Relaxed structures from a DFT study of P on C's site at the C core of the basal 90° Shockley partial in SiC (P63mc)

They can include metastable forms and reference structures, such as a clean host or a free molecule. Learned potentials proposed many of the starting structures, and made any amorphous part.

The defect in the dipole's cell (C447PSi448, charge +1), relaxed in r2SCAN:
896
Lattice="19.5304 -20.1947 -1.4829 17.7455 20.1947 1.5496 0 0 12.3107" pbc="T T T"
C 7.005 -2.991 -0.09
Si 5.307 -2.296 -0.108
C 19.096 -17.97 -0.038
Si 20.887 -17.344 -0.036
C 20.979 -15.45 -0.012
C 15.687 -15.424 -0.016
Si 17.459 -14.8 -0.01
Si 22.767 -14.819 -0.001
C 17.498 -12.907 0.012
C 22.813 -12.917 0.024
Si 15.735 -12.276 0.013
Si 21.037 -12.282 0.021
Si 26.387 -12.304 0.049
C 10.429 -10.418 0.023
C 15.736 -10.396 0.033
C 21.051 -10.388 0.041
Si 13.963 -9.78 0.033
Si 19.27 -9.757 0.041
C 8.649 -7.956 0.003
Si 10.422 -7.366 0.037
C 31.811 -5.315 0.026
Si 6.932 -4.872 -0.037
Si 28.178 -4.572 0.036
C 33.733 -2.811 -0.01
C 28.168 -2.6 0.001
Si 31.965 -2.149 -0.025
C 26.399 -10.392 0.053
Si 24.617 -9.741 0.05
C 13.942 -7.901 0.051
C 19.25 -7.862 0.061
C 24.615 -7.827 0.066
C 29.972 -7.822 0.052
Si 15.697 -7.259 0.061
Si 21.021 -7.227 0.067
Si 26.399 -7.173 0.067
C 10.415 -5.517 0.061
C 15.645 -5.375 0.086
C 20.968 -5.337 0.089
C 26.383 -5.254 0.082
Si 12.141 -4.824 0.084
Si 17.394 -4.727 0.092
Si 22.737 -4.69 0.097
C 12.085 -2.936 0.132
C 17.28 -2.835 0.117
C 22.621 -2.798 0.127
Si 15.487 -2.22 0.127
Si 20.795 -2.186 0.121
Si 26.225 -2.074 0.133
C 20.578 -0.303 0.141
Si 18.775 0.323 0.131
Si 10.323 -2.417 0.158
C 15.261 -0.334 0.154
Si 13.44 0.278 0.199
Si 24.048 0.37 0.197
C 25.842 -0.219 0.302
C 9.892 -0.577 0.46
C 8.307 -0.604 1.113
C 29.62 -0.194 1.301
C 4.428 -2.889 1.449
Si 2.704 -2.221 1.448
C 2.923 -0.321 1.409
Si 4.743 0.28 1.371
Si 31.408 0.387 1.423
Si 18.236 -17.332 1.504
C 23.648 -15.465 1.536
C 18.325 -15.44 1.525
Si 14.831 -14.776 1.526
Si 20.103 -14.809 1.531
C 14.857 -12.894 1.548
Si 7.767 -7.359 1.536
C 7.78 -5.501 1.519
C 30.997 -2.758 1.528
Si 7.894 -2.434 1.453
Si 34.665 -2.185 1.522
Si 29.207 -2.049 1.499
C 34.876 -0.291 1.486
Si 36.676 0.332 1.497
C 4.889 2.186 1.452
C 31.584 2.275 1.496
Si 33.356 2.882 1.509
Si 28.166 3.021 1.524
C 6.806 4.718 1.518
C 28.179 4.869 1.54
Si 29.948 5.45 1.537
Si 10.432 10.445 1.545
C 15.799 12.311 1.53
C 21.098 12.28 1.532
Si 17.583 12.93 1.526
Si 22.87 12.878 1.533
Si 12.242 12.978 1.529
C 17.641 14.824 1.503
C 22.904 14.756 1.508
Si 19.43 15.447 1.497
Si 14.097 15.486 1.501
C 19.55 17.346 1.465
Si 17.805 17.993 1.466
C 20.149 -12.911 1.555
C 25.483 -12.926 1.585
Si 13.091 -12.273 1.55
Si 18.38 -12.28 1.555
Si 23.704 -12.282 1.57
C 13.089 -10.407 1.567
C 18.388 -10.392 1.575
C 23.722 -10.382 1.585
Si 11.314 -9.81 1.565
Si 16.612 -9.764 1.576
Si 21.939 -9.748 1.584
Si 27.292 -9.74 1.596
C 11.303 -7.948 1.577
C 16.588 -7.874 1.597
C 21.927 -7.847 1.603
C 27.296 -7.815 1.602
Si 13.055 -7.301 1.592
Si 18.352 -7.241 1.603
Si 23.706 -7.205 1.608
Si 29.079 -7.166 1.59
C 13.02 -5.425 1.62
C 18.295 -5.354 1.627
C 23.665 -5.308 1.629
C 29.092 -5.234 1.577
Si 9.547 -4.933 1.601
Si 14.754 -4.754 1.63
Si 20.054 -4.712 1.633
Si 30.923 -4.658 1.562
Si 25.445 -4.642 1.632
C 21.252 2.23 1.648
C 26.431 2.39 1.638
Si 17.712 2.838 1.643
Si 6.655 2.852 1.632
Si 22.99 2.877 1.646
C 12.255 4.682 1.61
C 17.621 4.727 1.613
C 22.923 4.76 1.611
Si 8.636 5.303 1.575
Si 14.039 5.341 1.608
Si 19.386 5.365 1.609
Si 24.666 5.43 1.596
C 8.637 7.226 1.558
C 13.999 7.246 1.581
C 19.342 7.258 1.584
C 24.644 7.3 1.577
C 29.955 7.32 1.558
Si 12.214 7.877 1.575
Si 17.563 7.881 1.579
Si 22.871 7.892 1.579
Si 28.18 7.919 1.562
C 12.209 9.785 1.553
C 17.551 9.771 1.557
C 22.856 9.764 1.562
Si 15.778 10.41 1.552
Si 21.089 10.393 1.555
Si 26.398 10.375 1.565
C 9.565 -3.104 1.667
C 14.654 -2.86 1.663
C 19.935 -2.82 1.657
C 25.351 -2.744 1.669
Si 12.873 -2.265 1.682
Si 18.129 -2.201 1.658
Si 23.487 -2.155 1.67
C 17.924 -0.316 1.672
C 23.22 -0.278 1.722
Si 16.114 0.309 1.685
Si 21.421 0.339 1.684
C 10.575 2.097 1.688
C 15.949 2.203 1.655
Si 12.36 2.781 1.671
C 12.585 -0.378 1.765
Si 10.725 0.179 1.895
Si 26.623 0.545 1.883
Si 7.476 0.195 2.747
Si 28.831 0.549 2.805
C 5.612 -0.366 2.874
C 19.091 -17.97 3.042
Si 20.881 -17.343 3.046
Si 6.932 -4.867 3.045
C 7.006 -2.993 2.995
Si 5.327 -2.266 2.972
C 32.234 -0.262 2.975
Si 2.061 0.319 2.959
Si 34.031 0.349 3.019
C 7.678 2.105 3.011
C 2.217 2.213 2.987
C 34.201 2.239 3.046
C 29.007 2.395 3.041
Si 4.012 2.832 2.998
Si 30.765 2.944 3.043
C 14.974 14.842 3.044
C 20.285 14.803 3.042
Si 22.064 15.408 3.041
Si 16.775 15.465 3.038
C 16.892 17.363 3.011
C 15.687 -15.424 3.061
C 20.976 -15.449 3.067
Si 17.458 -14.8 3.067
Si 22.763 -14.818 3.078
C 17.498 -12.907 3.09
C 22.81 -12.915 3.102
Si 15.735 -12.275 3.091
Si 21.036 -12.281 3.099
Si 26.388 -12.3 3.129
C 10.429 -10.418 3.101
C 15.736 -10.396 3.111
C 21.05 -10.387 3.118
C 26.399 -10.388 3.132
Si 13.963 -9.78 3.11
Si 19.27 -9.757 3.119
Si 24.618 -9.74 3.128
C 8.649 -7.955 3.081
C 13.942 -7.901 3.129
C 19.25 -7.861 3.139
C 24.615 -7.826 3.144
C 29.973 -7.822 3.13
Si 10.422 -7.364 3.116
Si 15.697 -7.259 3.139
Si 21.021 -7.227 3.145
Si 26.399 -7.172 3.145
C 10.414 -5.514 3.14
C 31.811 -5.315 3.104
Si 28.178 -4.572 3.114
C 33.733 -2.811 3.068
C 28.168 -2.6 3.079
Si 31.964 -2.149 3.053
C 9.532 4.631 3.125
C 25.547 4.832 3.136
C 30.811 4.817 3.071
Si 11.332 5.305 3.138
Si 5.913 5.369 3.058
Si 16.72 5.356 3.148
Si 22.034 5.381 3.146
Si 27.301 5.465 3.09
C 11.313 7.225 3.112
C 16.675 7.254 3.122
C 21.998 7.266 3.122
C 27.296 7.326 3.099
Si 9.534 7.874 3.099
Si 14.891 7.877 3.117
Si 20.222 7.882 3.119
Si 25.521 7.91 3.112
C 9.538 9.793 3.085
C 14.884 9.775 3.094
C 20.208 9.766 3.098
C 25.512 9.771 3.105
Si 13.108 10.422 3.089
Si 18.439 10.403 3.092
Si 23.738 10.381 3.098
C 13.126 12.332 3.07
C 18.456 12.298 3.069
C 23.739 12.255 3.077
Si 14.919 12.946 3.065
Si 20.232 12.913 3.067
C 15.645 -5.375 3.164
C 20.968 -5.337 3.167
C 26.383 -5.253 3.159
Si 12.141 -4.823 3.163
Si 17.394 -4.727 3.17
Si 22.737 -4.69 3.174
C 12.086 -2.935 3.211
C 17.279 -2.835 3.195
C 22.621 -2.798 3.205
Si 10.324 -2.413 3.234
Si 15.486 -2.22 3.204
Si 20.795 -2.186 3.199
Si 26.225 -2.074 3.211
C 15.26 -0.334 3.232
C 20.579 -0.303 3.219
Si 18.775 0.323 3.209
C 13.271 2.172 3.215
C 18.611 2.215 3.186
C 23.869 2.26 3.191
Si 9.556 2.703 3.156
Si 15.041 2.821 3.193
Si 20.363 2.851 3.182
Si 25.571 2.97 3.175
C 14.945 4.712 3.153
C 20.28 4.737 3.152
Si 13.438 0.277 3.28
Si 24.048 0.37 3.275
C 25.842 -0.219 3.38
C 9.897 -0.572 3.527
C 8.306 -0.562 4.172
C 29.619 -0.194 4.379
Si 4.748 0.29 4.443
C 4.432 -2.879 4.522
Si 7.89 -2.4 4.517
Si 2.707 -2.218 4.525
C 2.925 -0.319 4.486
Si 31.408 0.387 4.5
C 4.927 2.185 4.51
Si 6.769 2.772 4.547
C 19.549 17.347 4.544
Si 17.804 17.994 4.545
C 18 19.89 4.518
Si 18.232 -17.331 4.582
C 23.65 -15.467 4.609
C 18.323 -15.44 4.603
Si 14.831 -14.776 4.604
Si 20.101 -14.807 4.608
C 14.857 -12.894 4.626
C 20.147 -12.91 4.632
Si 13.091 -12.273 4.628
Si 18.379 -12.28 4.633
Si 23.707 -12.286 4.646
C 13.089 -10.406 4.645
Si 11.314 -9.81 4.643
Si 7.768 -7.358 4.614
C 7.78 -5.501 4.597
Si 30.923 -4.657 4.64
C 30.997 -2.758 4.605
Si 34.665 -2.185 4.6
Si 29.207 -2.049 4.577
C 34.875 -0.292 4.564
Si 36.675 0.333 4.575
C 31.583 2.275 4.574
Si 33.355 2.882 4.587
Si 28.166 3.02 4.602
C 6.816 4.683 4.578
C 28.179 4.868 4.618
Si 8.626 5.295 4.646
Si 29.948 5.45 4.615
C 8.635 7.224 4.635
C 29.955 7.319 4.636
Si 28.18 7.919 4.639
C 12.208 9.781 4.63
C 17.551 9.771 4.635
C 22.857 9.764 4.639
Si 10.431 10.444 4.623
Si 15.778 10.409 4.629
Si 21.089 10.393 4.633
Si 26.398 10.375 4.642
C 15.799 12.311 4.607
C 21.098 12.28 4.61
Si 17.583 12.931 4.604
Si 22.87 12.879 4.611
Si 12.242 12.978 4.606
C 17.641 14.824 4.581
C 22.906 14.756 4.587
Si 19.43 15.448 4.576
Si 14.097 15.486 4.579
C 25.485 -12.937 4.656
C 18.387 -10.392 4.653
C 23.724 -10.384 4.662
Si 16.612 -9.764 4.654
Si 21.939 -9.749 4.662
Si 27.293 -9.738 4.673
C 11.303 -7.948 4.654
C 16.588 -7.874 4.674
C 21.927 -7.847 4.681
C 27.296 -7.813 4.68
Si 13.055 -7.3 4.67
Si 18.352 -7.241 4.681
Si 23.706 -7.205 4.686
Si 29.08 -7.166 4.668
C 13.02 -5.425 4.697
C 18.295 -5.354 4.704
C 23.665 -5.308 4.707
C 29.092 -5.233 4.655
Si 9.543 -4.923 4.678
Si 14.754 -4.753 4.708
Si 20.054 -4.712 4.711
Si 25.445 -4.642 4.71
C 9.558 -3.089 4.743
C 14.653 -2.859 4.741
C 19.935 -2.82 4.735
C 25.351 -2.744 4.747
Si 18.128 -2.201 4.735
Si 23.487 -2.155 4.748
C 17.923 -0.316 4.75
C 10.515 2.086 4.733
C 15.95 2.202 4.734
C 21.253 2.229 4.725
C 26.431 2.39 4.716
Si 12.315 2.771 4.732
Si 17.712 2.838 4.722
Si 22.99 2.876 4.724
C 12.242 4.674 4.685
C 17.621 4.727 4.691
C 22.924 4.76 4.689
Si 14.029 5.335 4.684
Si 19.385 5.365 4.686
Si 24.666 5.43 4.674
C 13.995 7.241 4.658
C 19.342 7.258 4.661
C 24.644 7.3 4.655
Si 12.208 7.869 4.65
Si 17.563 7.881 4.657
Si 22.871 7.892 4.657
Si 12.871 -2.263 4.76
C 12.578 -0.377 4.843
C 23.22 -0.278 4.8
Si 16.113 0.309 4.763
Si 21.422 0.339 4.761
Si 10.709 0.183 4.97
Si 26.623 0.545 4.961
Si 7.488 0.201 5.819
C 5.616 -0.363 5.949
Si 28.831 0.549 5.883
Si 5.329 -2.261 6.047
Si 2.063 0.32 6.033
C 7.686 2.102 6.046
C 19.092 -17.97 6.116
Si 20.882 -17.343 6.113
C 15.687 -15.424 6.14
C 20.976 -15.449 6.142
Si 17.458 -14.8 6.146
Si 22.763 -14.818 6.147
Si 6.933 -4.861 6.118
C 7.008 -2.985 6.065
C 33.733 -2.811 6.145
Si 31.964 -2.149 6.131
C 32.234 -0.262 6.053
Si 34.03 0.349 6.097
C 2.229 2.214 6.057
C 34.198 2.24 6.124
C 29.007 2.395 6.119
Si 4.039 2.83 6.053
Si 30.765 2.943 6.121
C 30.811 4.816 6.149
Si 5.922 5.344 6.113
C 13.126 12.33 6.147
C 18.457 12.299 6.146
Si 14.919 12.946 6.143
Si 20.233 12.915 6.144
C 14.973 14.842 6.121
C 20.286 14.805 6.119
Si 22.066 15.415 6.116
Si 16.775 15.465 6.116
C 16.891 17.363 6.089
C 17.498 -12.907 6.168
C 22.81 -12.915 6.177
Si 15.735 -12.275 6.169
Si 21.036 -12.281 6.176
Si 26.388 -12.3 6.199
C 10.43 -10.418 6.178
C 15.736 -10.396 6.188
C 21.05 -10.387 6.196
C 26.4 -10.388 6.207
Si 13.963 -9.78 6.188
Si 19.27 -9.757 6.196
Si 24.618 -9.74 6.205
C 8.65 -7.957 6.158
C 13.942 -7.901 6.206
C 19.25 -7.861 6.217
C 24.615 -7.826 6.221
C 29.972 -7.822 6.208
Si 10.421 -7.361 6.192
Si 15.697 -7.259 6.216
Si 21.021 -7.227 6.223
Si 26.399 -7.172 6.223
C 10.413 -5.51 6.216
C 15.645 -5.375 6.242
C 20.968 -5.337 6.245
C 26.383 -5.253 6.237
C 31.811 -5.315 6.182
Si 12.14 -4.822 6.24
Si 17.393 -4.727 6.248
Si 28.178 -4.572 6.192
C 28.168 -2.6 6.156
Si 9.549 2.694 6.222
C 9.529 4.627 6.2
C 14.941 4.71 6.229
C 20.28 4.737 6.23
C 25.547 4.832 6.213
Si 11.325 5.3 6.214
Si 16.717 5.354 6.224
Si 22.035 5.381 6.223
Si 27.301 5.465 6.168
C 11.312 7.222 6.19
C 16.674 7.252 6.199
C 21.998 7.266 6.199
C 27.296 7.325 6.177
Si 9.533 7.872 6.175
Si 14.889 7.875 6.193
Si 20.223 7.882 6.196
Si 25.521 7.91 6.189
C 9.537 9.792 6.162
C 14.883 9.774 6.171
C 20.208 9.766 6.175
C 25.512 9.77 6.182
Si 13.107 10.42 6.165
Si 18.439 10.403 6.169
Si 23.738 10.381 6.175
C 23.74 12.255 6.155
Si 22.737 -4.69 6.252
C 12.084 -2.935 6.289
C 17.279 -2.834 6.272
C 22.621 -2.798 6.282
Si 10.322 -2.412 6.312
Si 15.485 -2.22 6.282
Si 20.795 -2.186 6.277
Si 26.225 -2.074 6.289
C 15.257 -0.333 6.31
C 20.579 -0.303 6.296
Si 18.775 0.323 6.287
C 13.251 2.17 6.28
C 18.613 2.215 6.263
C 23.869 2.26 6.269
Si 15.029 2.819 6.264
Si 20.364 2.851 6.259
Si 25.571 2.97 6.253
Si 13.432 0.277 6.355
Si 24.048 0.37 6.352
C 25.842 -0.219 6.457
C 9.895 -0.576 6.609
C 8.306 -0.565 7.249
C 29.619 -0.194 7.457
Si 4.749 0.288 7.513
C 4.43 -2.881 7.596
Si 7.887 -2.404 7.589
Si 2.706 -2.218 7.6
C 2.925 -0.32 7.562
C 34.875 -0.291 7.641
Si 31.408 0.387 7.578
C 4.928 2.183 7.58
Si 6.769 2.77 7.564
C 6.815 4.681 7.647
C 19.549 17.348 7.62
Si 17.805 17.994 7.621
C 18.001 19.891 7.595
Si 18.236 -17.332 7.659
C 23.648 -15.465 7.681
C 18.324 -15.441 7.681
Si 14.831 -14.776 7.682
Si 20.103 -14.809 7.685
C 14.857 -12.894 7.704
C 20.149 -12.911 7.71
C 25.482 -12.924 7.726
Si 13.091 -12.273 7.705
Si 18.38 -12.28 7.711
Si 23.704 -12.281 7.721
C 13.089 -10.406 7.723
C 18.388 -10.392 7.731
C 23.722 -10.381 7.739
Si 11.314 -9.81 7.72
Si 16.612 -9.764 7.732
Si 21.939 -9.748 7.739
C 11.303 -7.948 7.73
Si 7.768 -7.36 7.689
Si 13.055 -7.301 7.747
Si 29.079 -7.166 7.745
C 7.78 -5.504 7.67
C 29.092 -5.234 7.732
Si 30.923 -4.658 7.718
C 30.997 -2.758 7.683
Si 34.665 -2.185 7.677
Si 29.207 -2.049 7.655
Si 36.674 0.333 7.651
C 31.583 2.275 7.652
Si 33.355 2.882 7.665
Si 28.166 3.02 7.68
C 28.179 4.868 7.695
Si 8.626 5.295 7.716
Si 29.948 5.45 7.693
C 8.635 7.224 7.713
C 13.995 7.241 7.735
C 19.342 7.257 7.738
C 24.644 7.3 7.732
C 29.955 7.319 7.713
Si 12.208 7.869 7.726
Si 17.563 7.88 7.734
Si 22.871 7.892 7.734
Si 28.181 7.919 7.717
C 12.208 9.78 7.707
C 17.551 9.771 7.712
C 22.857 9.764 7.717
Si 10.431 10.443 7.7
Si 15.778 10.409 7.706
Si 21.089 10.394 7.71
Si 26.399 10.375 7.719
C 15.799 12.311 7.684
C 21.099 12.281 7.687
Si 17.583 12.931 7.681
Si 22.871 12.881 7.688
Si 12.241 12.978 7.683
C 17.641 14.824 7.658
C 22.907 14.759 7.663
Si 19.43 15.449 7.652
Si 14.096 15.486 7.656
Si 27.292 -9.74 7.751
C 16.588 -7.874 7.752
C 21.927 -7.847 7.758
C 27.296 -7.815 7.758
Si 18.352 -7.241 7.759
Si 23.706 -7.205 7.764
C 13.021 -5.426 7.774
C 18.295 -5.354 7.782
C 23.665 -5.308 7.784
Si 9.543 -4.925 7.756
Si 14.754 -4.754 7.785
Si 20.054 -4.712 7.788
Si 25.445 -4.642 7.787
C 9.556 -3.09 7.823
C 14.653 -2.86 7.818
C 19.935 -2.82 7.813
C 25.351 -2.744 7.825
Si 12.872 -2.264 7.837
Si 18.129 -2.201 7.813
Si 23.487 -2.155 7.826
C 17.923 -0.316 7.827
Si 16.113 0.309 7.839
Si 21.422 0.339 7.839
C 10.514 2.083 7.81
C 15.95 2.202 7.804
C 21.253 2.229 7.803
C 26.431 2.39 7.794
Si 12.315 2.771 7.805
Si 17.712 2.838 7.796
Si 22.99 2.876 7.802
C 12.242 4.673 7.762
C 17.621 4.726 7.767
C 22.924 4.76 7.766
Si 14.029 5.334 7.76
Si 19.385 5.365 7.763
Si 24.666 5.43 7.751
C 12.578 -0.378 7.922
C 23.22 -0.278 7.878
Si 10.708 0.18 8.048
Si 26.623 0.545 8.039
Si 7.482 0.191 8.884
C 5.614 -0.369 9.024
Si 28.831 0.549 8.961
C 6.996 -3.007 9.129
Si 5.324 -2.27 9.122
C 32.234 -0.262 9.131
Si 2.059 0.318 9.106
C 7.68 2.101 9.082
C 2.219 2.213 9.128
Si 4.014 2.832 9.109
C 19.096 -17.97 9.196
Si 20.888 -17.344 9.195
C 20.979 -15.45 9.221
C 15.687 -15.424 9.217
Si 17.459 -14.8 9.223
Si 22.767 -14.82 9.226
C 17.498 -12.907 9.246
Si 15.735 -12.275 9.246
C 8.649 -7.956 9.236
Si 6.927 -4.877 9.19
C 33.733 -2.811 9.223
C 28.168 -2.6 9.234
Si 31.964 -2.149 9.208
Si 34.031 0.349 9.175
C 34.201 2.239 9.201
C 29.007 2.395 9.197
Si 30.765 2.944 9.199
C 30.811 4.816 9.226
Si 5.913 5.37 9.169
Si 27.301 5.465 9.245
C 9.537 9.792 9.24
C 14.884 9.775 9.248
Si 13.108 10.422 9.241
Si 18.439 10.403 9.247
C 13.126 12.331 9.224
C 18.456 12.299 9.224
C 23.739 12.254 9.232
Si 14.919 12.946 9.22
Si 20.232 12.914 9.221
C 14.973 14.842 9.199
C 20.285 14.804 9.196
Si 22.065 15.414 9.191
Si 16.775 15.465 9.193
C 16.891 17.363 9.166
C 22.813 -12.917 9.255
Si 21.037 -12.282 9.253
Si 26.387 -12.304 9.278
C 10.43 -10.418 9.256
C 15.736 -10.396 9.266
C 21.051 -10.388 9.273
C 26.399 -10.392 9.286
Si 13.963 -9.78 9.266
Si 19.27 -9.757 9.274
Si 24.617 -9.741 9.283
C 13.942 -7.901 9.284
C 19.25 -7.862 9.294
C 24.615 -7.827 9.299
C 29.972 -7.822 9.285
Si 10.422 -7.364 9.268
Si 15.697 -7.259 9.294
Si 21.021 -7.227 9.3
Si 26.399 -7.173 9.3
C 10.414 -5.513 9.292
C 15.645 -5.375 9.319
C 20.968 -5.337 9.322
C 26.383 -5.254 9.315
C 31.811 -5.315 9.259
Si 12.142 -4.825 9.317
Si 17.394 -4.727 9.325
Si 22.737 -4.69 9.33
Si 28.178 -4.572 9.269
C 17.279 -2.835 9.35
C 13.271 2.171 9.347
C 18.611 2.215 9.34
C 23.869 2.26 9.347
Si 9.556 2.704 9.293
Si 15.04 2.821 9.336
Si 20.363 2.851 9.336
Si 25.571 2.97 9.331
C 9.531 4.63 9.276
C 14.945 4.712 9.304
C 20.279 4.737 9.307
C 25.547 4.831 9.291
Si 11.332 5.304 9.29
Si 16.719 5.356 9.3
Si 22.034 5.381 9.301
C 11.313 7.224 9.269
C 16.675 7.253 9.276
C 21.998 7.266 9.277
C 27.296 7.325 9.254
Si 9.534 7.873 9.251
Si 14.891 7.877 9.269
Si 20.222 7.882 9.274
Si 25.521 7.909 9.267
C 20.208 9.766 9.252
C 25.512 9.77 9.26
Si 23.738 10.38 9.252
C 12.089 -2.938 9.366
C 22.621 -2.798 9.36
Si 10.329 -2.419 9.389
Si 15.486 -2.22 9.359
Si 20.795 -2.186 9.354
Si 26.225 -2.074 9.366
C 15.26 -0.334 9.387
C 20.579 -0.303 9.374
Si 13.438 0.277 9.43
Si 18.774 0.323 9.364
Si 24.048 0.37 9.43
C 25.842 -0.219 9.535
C 9.896 -0.584 9.697
C 8.309 -0.622 10.287
C 29.62 -0.194 10.534
Si 6.658 2.848 10.483
Si 7.888 -2.461 10.642
C 2.92 -0.321 10.637
Si 4.739 0.279 10.581
C 4.891 2.183 10.641
Si 18.237 -17.332 10.737
C 7.779 -5.503 10.749
C 4.426 -2.892 10.67
Si 2.703 -2.222 10.677
Si 29.207 -2.049 10.732
C 34.876 -0.292 10.719
Si 36.676 0.332 10.73
Si 31.408 0.387 10.656
C 31.584 2.275 10.729
Si 33.356 2.882 10.743
C 6.803 4.716 10.704
C 17.641 14.824 10.736
C 22.902 14.751 10.738
Si 19.43 15.447 10.729
Si 14.097 15.486 10.734
C 19.548 17.347 10.697
Si 17.803 17.993 10.698
C 17.999 19.89 10.672
C 23.651 -15.467 10.764
C 18.325 -15.441 10.758
Si 14.831 -14.776 10.759
Si 20.104 -14.809 10.764
C 14.857 -12.894 10.782
C 20.15 -12.911 10.788
C 25.486 -12.939 10.811
Si 13.091 -12.273 10.783
Si 18.38 -12.281 10.788
Si 23.708 -12.287 10.801
C 13.089 -10.407 10.8
C 18.388 -10.393 10.809
C 23.724 -10.385 10.817
Si 11.314 -9.81 10.798
Si 16.613 -9.764 10.809
Si 21.94 -9.75 10.817
Si 27.291 -9.74 10.829
C 11.303 -7.949 10.808
C 16.588 -7.874 10.83
C 21.927 -7.848 10.836
C 27.296 -7.815 10.835
Si 7.767 -7.361 10.768
Si 13.055 -7.301 10.825
Si 18.352 -7.241 10.836
Si 23.706 -7.205 10.841
Si 29.079 -7.166 10.823
C 29.092 -5.234 10.81
Si 9.547 -4.935 10.833
Si 30.923 -4.658 10.795
C 30.997 -2.758 10.761
Si 34.665 -2.185 10.755
Si 28.166 3.021 10.758
C 12.254 4.681 10.839
C 17.621 4.727 10.845
C 22.923 4.76 10.844
C 28.179 4.869 10.773
Si 8.634 5.3 10.788
Si 14.038 5.34 10.836
Si 19.386 5.365 10.841
Si 24.666 5.43 10.829
Si 29.948 5.45 10.771
C 8.637 7.224 10.791
C 13.999 7.245 10.812
C 19.342 7.258 10.816
C 24.644 7.3 10.81
C 29.955 7.319 10.791
Si 12.214 7.877 10.801
Si 17.563 7.881 10.811
Si 22.871 7.891 10.812
Si 28.18 7.919 10.795
C 12.209 9.785 10.783
C 17.551 9.771 10.789
C 22.856 9.764 10.794
Si 10.432 10.444 10.777
Si 15.778 10.41 10.783
Si 21.088 10.392 10.788
Si 26.398 10.375 10.797
C 15.799 12.311 10.762
C 21.097 12.278 10.765
Si 17.583 12.93 10.759
Si 22.868 12.875 10.765
Si 12.242 12.978 10.761
C 13.021 -5.426 10.852
C 18.295 -5.354 10.86
C 23.665 -5.308 10.862
Si 14.755 -4.754 10.863
Si 20.054 -4.712 10.866
Si 25.445 -4.643 10.865
C 9.563 -3.103 10.898
C 14.655 -2.86 10.896
C 19.935 -2.82 10.89
C 25.351 -2.744 10.902
Si 12.874 -2.265 10.915
Si 18.129 -2.201 10.89
Si 23.487 -2.155 10.903
C 17.924 -0.316 10.905
Si 16.114 0.309 10.917
Si 21.421 0.339 10.917
C 10.574 2.092 10.869
C 15.948 2.203 10.884
C 21.252 2.23 10.881
C 26.431 2.39 10.872
Si 12.358 2.778 10.868
Si 17.711 2.838 10.875
Si 22.99 2.877 10.879
C 12.584 -0.379 10.999
C 23.22 -0.278 10.955
Si 10.723 0.181 11.128
Si 26.623 0.545 11.117
Si 7.448 -0.068 11.929
Si 28.831 0.549 12.038
C 5.58 -0.405 12.098
C 32.235 -0.262 12.208
Si 2.063 0.318 12.188
P 7.72 2.083 12.206
C 2.232 2.212 12.213
Si 4.034 2.836 12.21
C 16.892 17.363 12.244
Si 34.031 0.349 12.253
C 34.201 2.24 12.279
C 29.008 2.395 12.274
Si 30.765 2.944 12.276
C 30.812 4.817 12.304
Si 5.915 5.347 12.266
Si 27.301 5.465 12.323
C 11.323 7.241 12.345
C 27.296 7.326 12.332
Si 9.535 7.875 12.33
Si 14.892 7.878 12.349
Si 25.521 7.909 12.345
C 9.538 9.793 12.317
C 14.884 9.776 12.327
C 20.207 9.766 12.331
C 25.512 9.77 12.338
Si 13.108 10.422 12.321
Si 18.439 10.402 12.325
Si 23.738 10.38 12.33
C 13.126 12.332 12.303
C 18.455 12.298 12.302
C 23.738 12.254 12.31
Si 14.919 12.946 12.298
Si 20.231 12.912 12.299
C 14.974 14.842 12.277
C 20.283 14.802 12.274
Si 22.063 15.406 12.267
Si 16.775 15.464 12.271
C 13.265 2.174 12.437
C 18.611 2.216 12.418
C 23.868 2.26 12.425
Si 9.808 2.784 12.407
Si 15.04 2.822 12.42
Si 20.363 2.851 12.414
Si 25.571 2.97 12.408
C 9.565 4.667 12.359
C 14.946 4.714 12.384
C 20.279 4.737 12.385
C 25.547 4.831 12.369
Si 11.359 5.336 12.369
Si 16.72 5.356 12.379
Si 22.034 5.381 12.379
C 16.676 7.254 12.354
C 21.998 7.266 12.355
Si 20.222 7.882 12.352
C 18.002 19.891 13.751
